{"compound": "near-interface In_P in the Al2O3/In-terminated InP(001) system", "system": "7.8 Å into the InP from interface 2, the lower cation-terminated (001) face of InP against Al2O3, at a site bonded to 4 In", "method": "HSE06 hybrid DFT", "remark": "one site in one model; shallow levels aren't counted; includes a wider rearrangement of the stack; its depth differs with its charge", "stable charge with the Fermi level at the VBM of InP [e]": 4, "stable charge with the Fermi level at the CBM of InP [e]": -1}